CuAl2-type iron digermanide; r2SCAN; cell parameter a 5.920 Å; c-axis lattice parameter 4.908 Å; ρ_calc 7.766 g cm⁻³; average nearest-neighbor distance 2.521 Å; minimum first-shell distance around Fe 2.454 Å; d_max from Fe to its first coordination shell 2.554 Å; vs observed: a = 5.906, c = 4.95 Å (CuAl2 type), density = 7.7 g/cm³ (tetragonal)
InHg2CuS4 in Cm, under biaxial strain of -2.4% in the (100) plane; PET-OMat-S+D3(BJ) (machine-learned potential); strain energy 8.094 meV/atom; average in-plane stress (tensile positive) -2.334 GPa